TaCo2Al (Fm-3m), Pb substituting for Al, 1 in 8 / rMS-RPBEl / electronic density of states near the Fermi level (within about 0.4 eV): 0.197 states/eV per atom / spin polarization ratio near the Fermi energy: 95.90 % / net magnetic moment of the simulation cell (spin only): 17 μB / largest on-site spin moment: 1.155 μB
monoclinic Sc2MnS4 (C2/m, No. 12), Fe dopant on a Mn site, 1/4 substitution / PBEsol+DMFT / largest persistent d-electron local moment in the paramagnet: 4.719 μB / instantaneous d-shell moment (maximum over sites): 4.750 μB
D03 Fe3Ga, Ni dopant on a Ga site, 1/8 substitution / AM05 / electronic density of states near the Fermi level (within about 0.4 eV): 0.982 states/eV per atom / spin polarization ratio near the Fermi energy: -44.84 % / net magnetic moment of the simulation cell (spin only): 54.45 μB / largest on-site spin moment: 2.493 μB
MgY2Ni9 (C2/m) / AM05 / electronic density of states near the Fermi level (within about 0.4 eV): 1.053 states/eV per atom